We ran RPBE//rev-vdW-DF2 on atomic Cl on Si-precovered Ru(0001) (15.7 Si/nm²) (1.02 nm² of surface per periodic cell) (remark: the same calculation in rev-vdW-DF2 missed its lab check on clean surfaces; the layer is metastable) and found that its adsorption energy (negative if bound) is -2.56 eV and its change in adsorption energy from the clean surface (positive if weaker) is 0.84 eV. We ran rev-vdW-DF2 on the cyclo-C(CHCH$_{3}$)CHCHCHCH adsorption structure on Rh(211) (remark: this method missed its lab check) and found that its adsorption energy (negative if bound) is -3.67 eV and its formation energy (against CH4(g) and H2(g)) is 4.60 eV. We ran RPBE-D3//r2SCAN+rVV10 on SiMe2(NMe2)2 adsorbed on Si0.5Ge0.5(100)-(2×1), with one Cl on each dimer atom (not dissociated, surface concentration 0.82E14 cm-2) (remark: not checked against measurements; the gap nearly closes, so it's sensitive to the cell and method; one random arrangement of the alloy) and found that its adsorption energy (negative if bound) is -0.43 eV. We ran r2SCAN+rVV10 on NiCp2 adsorbed on hydroxylated α-Al2O3(0001), with 15.3 bridging OH per nm² (coverage 0.73 per nm², intact) (remark: not checked against measurements) and found that its adsorption energy (negative if bound) is -0.75 eV.